compound; symmetry; system; functional; remark; result
rock salt CsBr; Fm-3m; electron carriers; r²SCAN+SOC; -; "peak relaxation-time-normalized power factor at 300 K 5.0 ×10¹⁰ W/(m K² s); peak relaxation-time-normalized power factor at 600 K 19 ×10¹⁰ W/(m K² s); peak relaxation-time-normalized power factor at 900 K 40 ×10¹⁰ W/(m K² s)"
anti-K2NiF4-type Ca4Sb2O; -; electron carriers; HSE06+SOC; -; "maximum S²σ/τ at 600 K for abs(S) ≥ 100 μV/K 7.0 ×10¹⁰ W/(m K² s); maximum S²σ/τ at 900 K for abs(S) ≥ 100 μV/K 15 ×10¹⁰ W/(m K² s)"
Cs3ReO5; Cmcm; electrons; r²SCAN+SOC; -; "peak relaxation-time-normalized power factor at 300 K 6.0 ×10¹⁰ W/(m K² s); peak relaxation-time-normalized power factor at 600 K 6.7 ×10¹⁰ W/(m K² s); peak relaxation-time-normalized power factor at 900 K 5.9 ×10¹⁰ W/(m K² s)"
Y2SeS2; Immm; hole carriers; r²SCAN+SOC; -; "peak relaxation-time-normalized power factor at 300 K 12 ×10¹⁰ W/(m K² s); peak relaxation-time-normalized power factor at 600 K 30 ×10¹⁰ W/(m K² s); peak relaxation-time-normalized power factor at 900 K 43 ×10¹⁰ W/(m K² s)"
SrGa2O(BO3)2; R32; hole carriers; r²SCAN+SOC; The holes are so heavy that they may hop rather than move in bands, which the calculation assumes; "peak relaxation-time-normalized power factor at 300 K 4.6 ×10¹⁰ W/(m K² s); peak relaxation-time-normalized power factor at 600 K 3.2 ×10¹⁰ W/(m K² s); peak relaxation-time-normalized power factor at 900 K 2.4 ×10¹⁰ W/(m K² s)"
BaC2S2O6F6; C2/c; hole carriers; r²SCAN+SOC; The holes are so heavy that they may hop rather than move in bands, which the calculation assumes; "peak relaxation-time-normalized power factor at 300 K 8.8 ×10¹⁰ W/(m K² s); peak relaxation-time-normalized power factor at 600 K 11 ×10¹⁰ W/(m K² s); peak relaxation-time-normalized power factor at 900 K 10 ×10¹⁰ W/(m K² s)"
ordered Sc0.25Ga0.75N; Cm; electron carriers; r²SCAN+SOC; -; "peak relaxation-time-normalized power factor at 300 K 1.9 ×10¹⁰ W/(m K² s); peak relaxation-time-normalized power factor at 600 K 5.3 ×10¹⁰ W/(m K² s); peak relaxation-time-normalized power factor at 900 K 9.5 ×10¹⁰ W/(m K² s)"
YB4; P4/mbm; holes; r²SCAN+SOC; The undoped crystal's own electrons and holes change the coefficient by 10 μV/K or more up to 10²¹ per cm³ at 300 K, up to 10²¹ at 600 K and up to 10²¹ at 900 K, and the second set's often at heavier doping and lower temperature too. Those values hang on the overlap, and on giving electrons and holes the same relaxation time. r2SCAN can close a real gap. HSE06 gives these bands no gap; "peak relaxation-time-normalized power factor at 300 K 0.11 ×10¹⁰ W/(m K² s); peak relaxation-time-normalized power factor at 600 K 1.2 ×10¹⁰ W/(m K² s); peak relaxation-time-normalized power factor at 900 K 2.9 ×10¹⁰ W/(m K² s)"